Simulation summary

Sr2YRhO6 (P21/c, #14) by r²SCAN => bulk-to-shear modulus ratio 2.45, longitudinal wave speed cL 6.36 km/s, transverse acoustic velocity 3.27 km/s, mean sound velocity vm 3.66 km/s, θ_Debye 457 K, minimum lattice thermal conductivity 1.3 W m-1 K-1
ScCo2NiB (P4/mmm, #123) by r²SCAN => number of 2p electrons per boron atom in filled states 2.9, EF-referenced center of mass of the occupied B 2p partial DOS -4.44 eV
Rb3Cd2Cl7 (I4/mmm, #139) by HSE06 => calculated bandgap 3.92 eV
Nb3PtN (Cmcm, #63) by r²SCAN => formation energy per atom -0.84 eV per atom
Mg3RuZn8 (P3m1, #156) by r²SCAN => intraband plasma frequency 2.41 eV, rms electron group velocity at EF 4.32 ×10⁵ m/s, figure of merit ρ0λ 46.6 ×10⁻¹⁶ Ω m², minimum plasma frequency 2.07 eV, plasma frequency along the direction where it is highest 2.57 eV, best-axis ρλ 45.1 ×10⁻¹⁶ Ω m²
Tl2Lu3Cu5S8 (Cm) by r²SCAN => number of 6s electrons per thallium atom in filled states 1.9, band center ε_6s − E_VBM of occupied Tl states -4.98 eV, number of 6p electrons per thallium atom in filled states 1.0, number of 5d electrons per lutetium atom in filled states 2.0, number of 4f electrons per lutetium atom in filled states 14, band center ε_4f − E_VBM of occupied Lu states -4.93 eV
Sc3IrIn3Ge2 (P-62m) by r²SCAN => reflectance dip wavelength 540 nm, reflectivity at the dip 46 %
LiCa2YSe4 (P2/m, #10) by r²SCAN => average net Bader charge per Li atom 0.91 e, average net Bader charge per Ca atom 1.49 e, average net Bader charge per Y atom 1.98 e, average net Bader charge per Se atom -1.47 e